Simulation summary

[r2SCAN] interstitial H at the coincidence interface of CoAl(110) with Si-terminated 3C-SiC(111), one solute atom per 0.90 nm², matched at 8:11 surface cells, rotated by 12.4°, SiC strained by 3.1% and -3.3% (remark: not checked against measurements; an idealized interface, with no sites tried inside the SiC; the host has moments that may be an artifact; may not be fully relaxed; the interface was relaxed in a higher electronic state; includes a transfer of charge that parted faces wouldn't have): fracture-surface segregation energy of an interstitial solute relative to bulk CoAl, solute on the SiC side (negative if bound) = -2.46 eV